TiNbC2 in No. 166 by GGA-PBEsol → density 6.53 g/cm³, energy above competing phases 5 meV/atom, states at Fermi level 0.31 per eV per atom
CuScSeS in No. 12 by r²SCAN+rVV10 → density 4.72 g/cm³, energy above competing phases 3 meV/atom, cohesive energy 4.92 eV/atom